Simulation summary

formula	symmetry	case	method	remark	result
Cd4BeTe5	I-4	holes	HSE06 with spin–orbit coupling	-	thermoelectric power (TEP) at 900 K with doping of 1e+18 per cubic centimetre 618 μV K⁻¹; thermoelectric power (TEP) at 900 K with doping of 1e+19 per cubic centimetre 421 μV K⁻¹; thermoelectric power (TEP) at 900 K with doping of 1e+20 per cubic centimetre 231 μV K⁻¹; thermoelectric power (TEP) at 900 K with doping of 1e+21 per cubic centimetre 83 μV K⁻¹
Ga$_{3}$Rh	P4$_{2}$/mnm, #136	electron carriers	r2SCAN with spin–orbit coupling	The undoped crystal's own electrons and holes change the coefficient by 10 μV/K or more up to 10²¹ per cm³ at 300 K, up to 10²¹ at 600 K and up to 10²¹ at 900 K, and the second set's often at heavier doping and lower temperature too. Those values, of which some even have their sign reversed, hang on the overlap, and on giving electrons and holes the same relaxation time. HSE06 gives these bands no gap	thermoelectric power (TEP) at 900 K with doping of 1e+18 per cubic centimetre -11 μV K⁻¹; thermoelectric power (TEP) at 900 K with doping of 1e+19 per cubic centimetre -11 μV K⁻¹; thermoelectric power (TEP) at 900 K with doping of 1e+20 per cubic centimetre -13 μV K⁻¹; thermoelectric power (TEP) at 900 K with doping of 1e+21 per cubic centimetre -34 μV K⁻¹
WMg$_{3}$N$_{4}$	Pmn2$_{1}$, #31	-	r2SCAN meta-GGA	signs depend on the cell's orientation	piezoelectric strain constant d15 2.5 pC/N; piezoelectric strain constant d24 3.8 pC/N; piezoelectric strain constant d31 5.7 pC/N; piezoelectric strain constant d32 5.2 pC/N; piezoelectric strain constant d33 -14.3 pC/N
inverse perovskite Sr$_{3}$GeO	Pnma, #62	-	HSE06 with spin–orbit coupling	-	conductivity-to-relaxation-time ratio (undoped, a direction, 600 K) 0.0033 ×10¹⁸ per Ω m s; conductivity-to-relaxation-time ratio (undoped, a direction, 900 K) 0.068 ×10¹⁸ per Ω m s; ratio of b-axis electrical conductivity to relaxation time at 600 K without doping 0.0045 ×10¹⁸ per Ω m s; ratio of b-axis electrical conductivity to relaxation time at 900 K without doping 0.081 ×10¹⁸ per Ω m s; undoped electrical conductivity over relaxation time along the c axis at 600 K 0.0033 ×10¹⁸ per Ω m s; undoped electrical conductivity over relaxation time along the c axis at 900 K 0.068 ×10¹⁸ per Ω m s
BiZnCa$_{2}$Sb	Cmc2$_{1}$, #36	-	r2SCAN and r2SCAN+rVV10	-	ε$_{inf}$ 12.9; lattice contribution to the permittivity ε$_{latt}$ 8.93; refractive index (RI) 3.59; linear birefringence 0.052; sub-bandgap reflectance 0.318; electronic polarizability 27.0 Å³ per formula unit
NbTaO$_{5}$	Cc, #9	-	r2SCAN meta-GGA	-	electron–LO-phonon coupling constant α$_{e}$ 2.54; polaron binding energy for electrons 213 meV; polaron mass for electrons 2.0 m₀; hole polaron coupling constant (Froehlich alpha) 3.75; hole polaron binding energy 327 meV; hole effective mass including the polaron correction 6.8 m₀
Al$_{2}$Sr$_{3}$N$_{4}$	Pnna, #52	holes	r2SCAN with spin–orbit coupling	-	thermoelectric power (TEP) at 300 K with doping of 1e+18 per cubic centimetre 716 μV K⁻¹; thermoelectric power (TEP) at 300 K with doping of 1e+19 per cubic centimetre 517 μV K⁻¹; thermoelectric power (TEP) at 300 K with doping of 1e+20 per cubic centimetre 319 μV K⁻¹; thermoelectric power (TEP) at 300 K with doping of 1e+21 per cubic centimetre 124 μV K⁻¹
AlIn$_{2}$MnS$_{6}$	C2/c, #15	T/K = 300	r2SCAN meta-GGA	-	median mean free path (MFP) of heat-conducting phonons 85 nm; thermal-conductivity-weighted median phonon group velocity 2.9 km/s; κ-weighted median phonon relaxation time 26 ps
Ge2B2O5	P1	-	r2SCAN meta-GGA	-	average frequency weighted by the Ge partial VDOS 171 cm-1; average frequency weighted by the B partial VDOS 863 cm-1; average frequency weighted by the O partial VDOS 526 cm-1
2H-MoSe$_{2}$	-	-	r2SCAN+rVV10	-	mean linear thermal expansivity at 1000 K 7.6 ppm/°C; mean linear thermal expansivity at 1300 K 7.6 ppm/°C
wurtz-stannite AgCd2GaSe4	Pmn21	-	r2SCAN+rVV10 and r2SCAN	-	elastic constant C$_{11}$ 77.0 GPa; elastic constant C$_{12}$ 48.3 GPa; elastic constant C$_{13}$ 41.9 GPa; elastic constant C$_{22}$ 76.9 GPa; elastic constant C$_{23}$ 42.1 GPa; elastic constant C$_{33}$ 91.2 GPa
In$_{3}$Sc$_{2}$YSe$_{6}$	C2/m, #12	-	r2SCAN+rVV10	-	√⟨u²⟩ per Cartesian component for Y at 298 K 0.103 Å; √⟨u²⟩ per Cartesian component for Sc at 298 K 0.102 Å; √⟨u²⟩ per Cartesian component for In at 298 K 0.194 Å; √⟨u²⟩ per Cartesian component for Se at 298 K 0.105 Å